Compound  Symmetry  System  Functional  Mean electron mass [m_e]
Ga3ScO6  R-3  R-3 order with 50% unlike pairs  r2SCAN+D3(BJ)  0.32
orthorhombic PbGeSiN4  No. 24  -  GGA-PBEsol  0.16
CaTiO3  Pm-3m  on the lattice of PbTiO3  r²SCAN  0.62
rhombohedral ordered In0.5GaAl0.5O3  No. 146  +1% uniaxial deformation along [0001]  GGA-PBEsol  0.25
rhombohedral ordered Ga0.5Al1.5O3  No. 146  +2.4% (0001) biaxial strain  GGA-PBE  0.35
trigonal CaInAs  No. 156  -  r²SCAN  0.27
rhombohedral Cs2SnBr3I3  No. 160  ε_biax = +2% in the (11-20) plane, all other strains zero  r²SCAN  0.36
beta-Ge3N4  P63/m  +1% biaxial strain in the (0001) plane  r2SCAN+D3(BJ)  0.25